First-principles data

## Sr2Rh4Sn3Bi (space group #115)
r2SCAN results
field gradient Vzz (Sr): 1.51 ×10²¹ V/m²
field gradient's asymmetry (Sr): 0.78
quadrupole coupling size (Sr): 11.2 MHz
highest NQR line (Sr): 1.76 MHz
field gradient Vzz (Bi): -35.7 ×10²¹ V/m²
field gradient's asymmetry (Bi): 0.00

## Cs5NbS4Br2 (space group Amm2)
r2SCAN+rVV10 results
field gradient Vzz (Nb): 1.32 ×10²¹ V/m²
field gradient's asymmetry (Nb): 0.39
quadrupole coupling size (Nb): 10.2 MHz
highest NQR line (Nb): 1.68 MHz
field gradient Vzz (Br): -3.86 ×10²¹ V/m²
field gradient's asymmetry (Br): 0.34

## MgMnTiS4 (space group Imma)
r2SCAN results
field gradient Vzz (Mg): 0.33 ×10²¹ V/m²
field gradient's asymmetry (Mg): 0.84
quadrupole coupling size (Mg): 1.58 MHz
highest NQR line (Mg): 0.430 MHz
field gradient Vzz (Mn): 2.54 ×10²¹ V/m²
field gradient's asymmetry (Mn): 0.29

## BaAgMgF7 (space group #14)
r2SCAN results
field gradient Vzz (Mg): -1.21 ×10²¹ V/m²
field gradient's asymmetry (Mg): 0.15
quadrupole coupling size (Mg): 5.80 MHz
highest NQR line (Mg): 1.73 MHz

## Ca2Rh2Cu (space group #71)
r2SCAN results
field gradient Vzz (Ca): -2.74 ×10²¹ V/m²
field gradient's asymmetry (Ca): 0.61
quadrupole coupling size (Ca): 2.70 MHz
highest NQR line (Ca): 0.557 MHz
field gradient Vzz (Rh): 2.55 ×10²¹ V/m²
field gradient's asymmetry (Rh): 0.95

## Cu2SnTe3 (space group Imm2)
r2SCAN+rVV10 results
field gradient Vzz (Cu): 1.78 ×10²¹ V/m²
field gradient's asymmetry (Cu): 0.64
quadrupole coupling size (Cu): 9.48 MHz
highest NQR line (Cu): 5.05 MHz
field gradient Vzz (Sn): -7.81 ×10²¹ V/m²
field gradient's asymmetry (Sn): 0.75

## K2LiLuSb2 (space group #72)
r2SCAN+rVV10 results
field gradient Vzz (Sb): 10.2 ×10²¹ V/m²
field gradient's asymmetry (Sb): 0.11
quadrupole coupling size (Sb): 134 MHz
highest NQR line (Sb): 40.1 MHz

## Zr2V3Co (space group Amm2)
r2SCAN results
field gradient Vzz (Co): 1.39 ×10²¹ V/m²
field gradient's asymmetry (Co): 0.69
quadrupole coupling size (Co): 14.1 MHz
highest NQR line (Co): 2.87 MHz

## CuAu2F12 (space group #15)
r2SCAN+U results
field gradient Vzz (Cu): -28.5 ×10²¹ V/m²
field gradient's asymmetry (Cu): 0.03
quadrupole coupling size (Cu): 152 MHz
highest NQR line (Cu): 75.8 MHz

## Gd(SH)2Cl (space group #11)
r2SCAN+rVV10 results
field gradient Vzz (Gd): 3.98 ×10²¹ V/m²
field gradient's asymmetry (Gd): 0.90
quadrupole coupling size (Gd): 122 MHz
highest NQR line (Gd): 68.8 MHz
field gradient Vzz (Cl): -4.41 ×10²¹ V/m²
field gradient's asymmetry (Cl): 0.57

## CaLaCrSnO6 (space group Pc)
r2SCAN+U results
field gradient Vzz (Ca): -2.33 ×10²¹ V/m²
field gradient's asymmetry (Ca): 0.11
quadrupole coupling size (Ca): 2.30 MHz
highest NQR line (Ca): 0.491 MHz
field gradient Vzz (La): -12.3 ×10²¹ V/m²
field gradient's asymmetry (La): 0.36

## Sc4Zn3Sn (space group #166)
r2SCAN results
field gradient Vzz (Sn): 1.16 ×10²¹ V/m²
field gradient's asymmetry (Sn): 0.00